Computed values

Within PBEsol, Ta2O3 [C2/c] is found to have a mean atomic volume of 11.1 Å3/atom.
Within PET-OMat-S+D3(BJ) (machine-learned potential), Cd4Zn3S5Te2 [R3m] (-0.5% biaxial strain in the (0001) plane) is found to have a mean atomic volume of 24.8 Å3/atom.
Sc3IrGaAl2Ge2 [Amm2] was studied in PBEsol, where its mean atomic volume equals 17.1 Å3/atom.
PtNi [R-3m] (-0.5% biaxial strain in the (11-20) plane) was studied in MEAM (force field), where its mean atomic volume equals 13.1 Å3/atom.
Within HSE06, ZnSiSe3 [R-3] is found to have a mean atomic volume of 23.0 Å3/atom.
Au2CuSbSe4 [I-42m] (at 1 GPa) was studied in HSE06, where its mean atomic volume equals 25.2 Å3/atom.
Within PET-OMat-S (machine-learned potential), PtAl7 [C2/m] is found to have a mean atomic volume of 15.8 Å3/atom.
Within PBEsol, BaMg2AgIn [I4mm] is found to have a mean atomic volume of 27.4 Å3/atom.
ZrS3 [P2_1/m] (-1.5% uniaxial strain along [010]) was studied in PET-OMat-S+D3(BJ) (machine-learned potential), where its mean atomic volume equals 20.0 Å3/atom.
Within r²SCAN+D3(BJ)-ATM, In5SnBi2SbTe [P1] is found to have a mean atomic volume of 36.6 Å3/atom.
Sn2Sb2Se5 [Cm] was studied in PBEsol, where its mean atomic volume equals 27.4 Å3/atom.
BaIr2Cu [Cm] was studied in PBEsol, where its mean atomic volume equals 22.2 Å3/atom.
CrHfAs2 [P-3m1] (-1% biaxial strain in the (0001) plane) was studied in PET-OMat-S (machine-learned potential), where its mean atomic volume equals 18.3 Å3/atom.
Within HSE06+D3(BJ), Al2NP [R3m] is found to have a mean atomic volume of 14.5 Å3/atom.
ScZrRuRh [F-43m] was studied in HSE06, where its mean atomic volume equals 16.8 Å3/atom.
PtN2O2 [R-3m] (+3% biaxial strain in the (0001) plane) was studied in r²SCAN+D3(BJ), where its mean atomic volume equals 13.9 Å3/atom.